## low-cristobalite SiO2(101) carrying 4.9 single (Q³) SiOH groups per 100 Å², reaction Ga-O-H* + TiCl4 → Ga-O-TiCl3* + HCl (next cycle's ligand exchange; following O-H* + GaMe3 → O-GaMe2* + CH4 and then O-GaMe2* + H2O → O-GaMe(OH)* + CH4 and then O-GaMe(OH)* + H2O → O-Ga(OH)2* + CH4; the grafted Ga is bonded to one O and one OH of the surface), in-plane supercell area of 1.63 nm²
transition-state theory on RPBE//r2SCAN+rVV10 results
remark: r2SCAN+rVV10 missed its lab check on barriers; the starting surface has a lower form
lg(r/s⁻¹) per vacant site for reaction from the gas phase at 300 °C and 1 Torr: -2.0
lg(r/s⁻¹) per vacant site for reaction from the gas phase at 400 °C and 1 Torr: -1.6

## Si(110) with H termination away from the reaction site, reaction GeCl4(g) → GeCl3* + Cl* (dissociative adsorption) at two top atoms that face each other across a trough (bare Si and bare Si), A = 1.25 nm² per surface cell
transition-state theory on rev-vdW-DF2//r2SCAN+rVV10 results
remark: r2SCAN+rVV10 missed its lab check on barriers
log rate (base 10, s⁻¹ per free site) with the gas at 1 Torr as the initial state, at 800 °C: 4.2
log rate (base 10, s⁻¹ per free site) with the gas at 1 Torr as the initial state, at 1000 °C: 4.0

## bare Ge(100), with buckled dimers (p(2×2)), reaction N2H4 → NHNH2* + H* (dissociative adsorption), 1.28 nm² cell
transition-state theory on rev-vdW-DF2//r2SCAN+rVV10 results
remark: r2SCAN+rVV10 missed its lab check on barriers
log rate (base 10, s⁻¹ per free site) with the gas at 1 Torr as the initial state, at 300 °C: 2.1
log rate (base 10, s⁻¹ per free site) with the gas at 1 Torr as the initial state, at 400 °C: 2.1
log₁₀ of the first-order rate constant for reaction from the adsorbed state, in s⁻¹, at 100 °C: -0.9
log₁₀ of the first-order rate constant for reaction from the adsorbed state, in s⁻¹, at 200 °C: 1.9
log₁₀ of the first-order rate constant for reaction from the adsorbed state, in s⁻¹, at 300 °C: 3.7
log₁₀ of the first-order rate constant for reaction from the adsorbed state, in s⁻¹, at 400 °C: 5.0